Formula & Space group & System & Method & Remark & Result \\
\hline
interstitially C-doped asymmetric Σ75 52.2° (3 4̄ 0)/(2 1̄1 10) GB of CsCl-type RuAl & - & site ranked 89 of 125 from the most stable by a learned potential, 0.75 solute atoms per nm² & LAK + Landauer transport & the same calculation in r2SCAN missed its lab check on pure metals' clean boundaries & ΔRA relative to the clean boundary 0.139 fΩ m²; specific resistance (resistance × area) 1.55 fΩ m²; mean electron reflection probability for incidence from the (3 4̄ 0) grain 67.7 %; mean electron reflection probability for incidence from the (2 1̄1 10) grain 67.9 %; conductance per area from the Landauer formula 0.4368 ×10¹⁵ S/m² \\
RhF₅* + AlH₃F* → RhHF₅* + AlH₂F* on RhAl(110) (Al/Rh termination) & - & - & r2SCAN+rVV10//rev-vdW-DF2 & the same calculation in rev-vdW-DF2 missed its lab check; only an estimate, as no saddle converged; further bonds break past the saddle; the top lies below the separated reactants or products & activation barrier with respect to the separately adsorbed reactants 1.57 eV \\
SiC (polytype 4H, P63mc) with 7.6×10²⁰ cm⁻³ of N impurities at 1.56% occupancy of the C sublattice & - & periodic array of neutral dopants, site beside 4 Si (quasi-cubic), at the undoped r2SCAN lattice, site symmetry 3m, no spin-orbit coupling & HSE06 on r2SCAN geometries & this method missed its lab check; another form is close in energy, and other methods may prefer it & optical mass for the same number of electrons added to the frozen bands of the undoped host 0.412 mₑ; unscreened ħω_p (undoped host, rigid bands, same electron concentration) 1.59 eV \\
cubic YPb₃ & Pm3̄m & r2SCAN structure & r²SCAN & - & v_F (Fermi-surface average) 10.1 ×10⁵ m/s \\